First-principles data

parallel bilayer of GaSe-type AlS in AbbA AbbA stacking, site letters run upward through the stack, cations lowercase and anions uppercase | rev-vdW-DF2 (remark: not checked against measurements) | stacking energy relative to AbbA BccB: 60.20 meV per unit cell | van der Waals gap (distance between facing atomic planes): 3.726 Å